| Compound | Space group | System | Method | Remark | Result | expt. |
|---|---|---|---|---|---|---|
| CdIn<sub>3</sub>Sb<sub>3</sub>Te(02-21) surface | R3m | - | r2SCAN+rVV10 | may be polar | surface energy σ 0.57 J m-2 | - |
| gallium arsenide (GaAs) | - | (110) surface | r²SCAN | - | surface energy σ 0.72 J m-2 | surface energy 0.86 J/m² (zinc-blende, (110) face) |
| beta-Si3N4 | P63/m | - | HSE | - | κ<sub>L</sub> along the highest-κ<sub>L</sub> direction (BTE, HSE06, 300 K) 325.12 W m⁻¹ K⁻¹ | - |
| C | Immm | - | r2SCAN+rVV10 | - | r2SCAN BTE mean free path Λ<sub>50</sub> at 50% thermal conductivity accumulation at 300 K 558.8 nm; mean κ<sub>lat</sub> at 300 K with no phonon–isotope scattering (r2SCAN phonon BTE) 89.10 W m⁻¹ K⁻¹; τ<sub>4ph</sub>⁻¹/τ<sub>tot</sub>⁻¹ for heat-carrying modes (r2SCAN-BTE, T = 300 K) 0.8 %; κ<sub>L</sub> enhancement of the isotopically pure crystal over natural abundance at 300 K in r2SCAN with van der Waals interactions 1.82 % | - |
| tetragonal TlInTe2 | I4/mcm | - | strained cells' stresses (r2SCAN+rVV10) | - | longitudinal elastic constant c<sub>l</sub> (input to AMSET) 48 GPa | - |
| Ba<sub>5</sub>(BO<sub>3</sub>)<sub>3</sub>(CN) | C222<sub>1</sub> | - | HSE | - | calculated minimum direct band gap 5.07 eV | - |
| CuCo4GaSe8 | F-43m | - | r²SCAN | - | shear modulus of elasticity 51 GPa; E-modulus 130 GPa | - |
| CeNiTeO6 | P42nm, No. 102 | - | Boltzmann equation in r2SCAN+U | - | relative contribution of phonon coherences to the lattice thermal conductivity at 300 K (BTE, r2SCAN+U) 10.53 %; average frequency-normalised phonon broadening at 300 K from r2SCAN+U Boltzmann transport calculations 2.31 % | - |
| ordered GaAs<sub>0.25</sub>P<sub>0.75</sub> | P-43m | - | HSE | - | calculated minimum direct band gap 1.95 eV; calculated band gap including spin-orbit coupling 1.89 eV; D<sub>calc</sub> 4.42 g/cm³; energy relative to the most stable decomposition products 8 meV atom⁻¹ | GaAs0.25P0.75 (alloy, F-43m): band gap 2.12 eV (300 K, indirect, single-crystal epitaxial film, optical measurement) |
| titanium gallium carbide (Ti<sub>6</sub>Ga<sub>2</sub>C) | P4/mmm | (001) surface | r²SCAN | - | surface energy σ 1.89 J m-2 | - |
| BaIBr | Pnma | - | r2SCAN+rVV10 | - | volume 36.9 Å³ per atom | - |
| La2CoMnO6 | C2/m | - | r²SCAN | - | D<sub>calc</sub> 6.94 g/cm³; energy relative to the most stable decomposition products -22 meV atom⁻¹; cohesive energy of the solid 6.11 eV/atom | - |
| LiCdPO<sub>4</sub> | Pna2<sub>1</sub> | - | TASK | - | calculated energy difference ΔE<sub>g</sub> between the smallest direct and fundamental band gaps in TASK 0.00 eV | - |
| chromium ruthenium phosphide (CrRuP) | Pnma | - | r²SCAN | - | inverse absorption coefficient α⁻¹ at 30.4 nm from time-dependent density functional theory 28.6 nm; inverse absorption coefficient α⁻¹ at 58.4 nm from time-dependent density functional theory 7.4 nm; TDDFT reflectance at 30.4 nm 0.38 %; TDDFT reflectance at 58.4 nm 26.8 % | - |
| Mn<sub>6</sub>ZnGeN<sub>2</sub> | P4/mmm | - | r2SCAN, harmonic | - | r²SCAN maximum phonon frequency ω<sub>max</sub> 664 cm⁻¹; ω<sub>min</sub> at cell-doubling q-points (r2SCAN, negative if imaginary) 39 cm⁻¹; upper bound over lower bound of the lowest forbidden phonon frequency range (DFT-r2SCAN, 1 if there is none) 1.14; volumetric lattice heat capacity C<sub>V</sub>/V at 298 K from r2SCAN harmonic phonons 2.853 MJ/(m³·K) | - |
| Cu2CdSiSe4 | Pmn21 | - | r2SCANh | - | calculated electronic band gap 1.49 eV | - |